First-principles data

At the r²SCAN+rVV10 level, one Zn atom on free-standing monolayer 1T-ZrS2 with one S vacancy in the upper face (where it lands from above) (remark: the spin state depends on the k-mesh) shows a Hirshfeld spin population of Zn, N↑ − N↓ of 0.00 μB and a total spin moment M_tot of 2 μB.
According to r²SCAN+rVV10, single Zn atom on suspended 1H-MoS2 monolayer with a 21.8° 5-7 tilt grain boundary having Mo-Mo bonds (at the transition state for crossing the sheet) (remark: the spin state depends on the k-mesh) has a Hirshfeld spin population of Zn, N↑ − N↓ of 0.00 μB and a total spin moment M_tot of 2 μB.